Crystal, Symmetry, Theory, Remark, Result
hexagonal AlPdY, P-62m, the RPA on formation and cohesion (on PBEsol's orbitals), -, RPA energy of formation ΔEf -0.91 eV/atom; cohesive energy E_coh from ACFDT-RPA 4.50 eV/atom
GaLi6Si, Cm, the RPA on formation and cohesion (on PBEsol's orbitals), -, RPA energy of formation ΔEf -0.24 eV/atom; cohesive energy E_coh from ACFDT-RPA 2.22 eV/atom
Ba2AuAs, R-3m, the RPA on formation and cohesion (on PBEsol's orbitals), from grey As, RPA energy of formation ΔEf -1.03 eV/atom
rubidium aluminate, I-42d, the RPA on formation and cohesion (on PBEsol's orbitals), -, RPA energy of formation ΔEf -2.81 eV/atom; cohesive energy E_coh from ACFDT-RPA 5.00 eV/atom